CaC2 in I4/mmm / GW (G0W0 from LDA) / theoretical band gap 3.07 eV